Calculated properties

Si4Ge3Sn (Amm2), neutral Si vacancy (next to 4 Si), 32-atom cell, from the pure elements by PET-MAD-S 1.6 (machine-learned potential) => formation energy 1.76 eV
tetragonal Ni5Cu4 (I4/mmm, no. 139) by PBEsol => volume 10.7 Å³ per atom
rhombohedral In7Te10 (R32, no. 155), tin-for-indium substitution (site 1 of 3), 1 out of 14 by r2SCAN => lattice constant a 15.31 Å, lattice constant c 19.23 Å, mean distance from the doped site to its 4 nearest neighbours 2.950 Å, change in volume per atom 0.636 %
PbSO3 (P21/m), (010) surface, 10.6 Å film by PBEsol => electron affinity 3.05 eV
Fe3Ga2Si4 (Cmcm) by r2SCAN => density of states within about 0.4 eV of the Fermi level 0.304 states/eV per atom
Pt4Pd3 (Immm), neutral Pd vacancy (next to 6 Pd and 6 Pt), 35-atom cell by SOGGA => density of states within about 0.4 eV of the Fermi level 1.602 states/eV per atom
tetragonal VHfTaC3 (I4mm, no. 107), (1 1 0) facet, 6.6 Å thin film by r2SCAN => mean distance to the nearest neighbour 2.110 Å, distance between the film's outermost nuclei 4.580 Å, shortest distance between two atoms 1.951 Å
CoTeMoO6, neutral vacancy on the cobalt sublattice in a sheet, simulation box of 36 atoms by HISS (remark: not the ground state; doubtful) => computed widest gap near the Fermi level 2.196 eV
U3O8 (Cmmm), (100) surface, 3.5 Å film by r2SCAN (remark: doubtful: the cell isn't fully relaxed) => electron affinity 4.71 eV
tetragonal Ti2Rh (I4/mmm, no. 139), (0 0 1) facet, 9.7 Å thin film by PBEsol => surface energy 2.83 J/m²
orthorhombic ZnInAlO4 (Cmcm, no. 63), neutral vacancy on the oxygen sublattice (next to 1 Al, 1 In and 1 Zn), simulation box of 28 atoms by SCAN+rVV10 => computed widest gap near the Fermi level 2.062 eV, computed gap between filled and empty levels 2.062 eV
monoclinic In7GaTe4Se4 (Pm, no. 6) by r²SCAN+D3(BJ) => lattice constant a 7.168 Å, lattice constant b 4.142 Å, lattice constant c 17.32 Å, β of the conventional cell 90.28 °